Within r2SCAN+rVV10//rev-vdW-DF2, the reaction Co(tmeda)Cl2* → Co(tmeda)Cl* + Cl* on Co/Si-terminated CoSi(100) (tmeda: tetramethylethylenediamine) (remark: this method puts whole depositions too far uphill; the energy of spin polarization is rev-vdW-DF2's; the slab's lower magnetic state isn't used) is found to have an energy change of the surface reaction, each species adsorbed on its own of 0.25 eV.

Within HSE06, an O atom (bonded to 2 Si at 1.62 to 1.64 Å with an angle of 157°; 2.1 Å into the amorphous SiO2 from the Si/SiO2 interface at the channel's lower face) in a stack of HfO$_2$/SiO$_2$/Si(001) stack with Al doping in the dielectric (remark: one small model of the interface) is found to have a ground-state IAO charge of O of -0.92 e.

Within ωB97M-V//ωB97X-D3(BJ), gaseous Si(NH2)(NMe2) (name: amido(dimethylamido)silicon) (remark: not checked against measurements) is found to have a vertical IP of 8.53 eV and an IE_ad of 7.97 eV.

Within rev-vdW-DF2, O-precovered Ir(111) (9.7 × 10¹⁴ O cm⁻²): H$_2$* → 2 H* (1.03 nm² cell) (remark: not checked against measurements; the layer rearranges into a higher form than its reference, and a lower one may exist; the search may have missed a lower arrangement of the layer) is found to have an energy change of the surface reaction, each species adsorbed on its own of -0.02 eV.

A Mo atom (in ClMoO2; bonded to 2 O and Cl, and to 2 O of the surface) of reacted MoO2Cl2 (split into ClMoO2 (on O and Y) and Cl (on Y)) on adsorbate-free Y$_2$O$_3$(111) in the bixbyite structure (coverage 0.52 per nm²) was studied in r2SCAN on r2SCAN+rVV10 geometries (remark: other products may be lower), where its Bader atomic charge q(Mo) in the electronic ground state equals 2.59 e.

Within transition-state theory on optB88-vdW//r2SCAN+rVV10, the reaction MoCl5 → MoCl4* + Cl* at a full inhibitor layer of bis(dimethylamino)dimethylsilane (bound by SiMe2(NMe2)2 → SiC6H17N2* + ½ H2; 0.7 per nm²) on bare Co(0001) (1.47 nm² cell, gas at 10 Pa) (remark: not checked against measurements; its electronic state is in doubt; other bonds change too; with estimated vibrations) is found to have a log10(net TOF / s⁻¹) at 250 °C, without competing reactions of 4.1, a log10(net TOF / s⁻¹) at 400 °C, without competing reactions of 4.1 and a log10(net TOF / s⁻¹) at 550 °C, without competing reactions of 4.0.

Within rev-vdW-DF2, an ordered monolayer of the alkyne C6H10 (R-C≡CH → RCC* + ½ H2, R = butyl) on bare TiN(100) (3.2 molecules per nm², 2 per cell) is found to have a tail gauche bond count of 0 per cell, an average number of bonds to the surface of 1 per molecule and an average distance from the adsorbate's C to the surface Ti atoms it is bonded to of 2.09 Å.

Within optB86b-vdW on r2SCAN geometries, a sodium-on-copper substitution (NaCu) in CuAl$_2$ in I4/mcm (rich limits set by the pure elements or spontaneous vacancies, ignoring other compounds) (remark: not checked against measurements) is found to have a Na impurity formation energy in the Cu-rich limit, referenced to bulk Na of 2.77 eV and a Na impurity formation energy in the Al-rich limit, referenced to bulk Na of 2.29 eV.

Within LDA, the anatase polymorph of TiO$_2$ ((101) film at +3% biaxial strain, space group C2/m, the ideal anatase cell's axes) (remark: the same calculation in r2SCAN+rVV10 missed its lab check; r2SCAN+rVV10 missed a lab check of how strain shifts anatase's soft mode) is found to have a polar soft-mode frequency ω$_{SM}$ along a of 282 1/cm, a frequency of the b-polarised soft phonon of 161 1/cm, a soft-mode frequency ω$_s$ in the c direction of 329 1/cm, a relative weight of the soft mode in the phonon part of the permittivity (E ∥ a) of 0.65, a proportion of the ionic dielectric response along b arising from the soft phonon of 0.95 and a proportion of the ionic dielectric response along c arising from the soft phonon of 0.96.

An O atom (in C2H6InO3; bonded to 2 O) of the adsorbed product of the step O-InMe2* + O3 → O-InMe(OOOMe)* (earlier: InMe3 binds at O-H and loses Me as CH4) on α-cristobalite SiO2(101) with 4.9 single silanols per nm² (coverage 0.61 per nm²) was studied in r2SCAN ΔSCF on r2SCAN+rVV10 geometries (remark: not checked against measurements; the product may have lower forms), where its core-level O 1s binding-energy shift (relative to O bonded to 2 O in gaseous O3) equals -6.85 eV, its initial-state part of the O 1s shift (relative to O bonded to 2 O in gaseous O3) equals -4.77 eV and its final-state (screening) part of the O 1s shift (relative to O bonded to 2 O in gaseous O3) equals -2.08 eV.

Within ωB97X-D3(BJ), gaseous Ru(allyl)I(CO)⁻ (doublet, anion of: (allyl)(carbonyl)iodoruthenium) is found to have a zero-point vibrational energy of 2.149 eV.

Within rev-vdW-DF2, the dissociation step AlH$_3$(N(CH$_3$)$_3$)(ad) → AlH$_3$(ad) + N(CH$_3$)$_3$(ad) on the Ru(0001) slab (remark: it probably has a faster way to split) is found to have a r(Al···N) of the scissile bond in the transition structure of 3.50 Å, an absolute value of the transition-state imaginary frequency, frozen slab of 58 1/cm, a Bader charge on the adsorbate in the transition state (net) of 0.53 e and a ZPE correction to the forward barrier of -0.10 eV.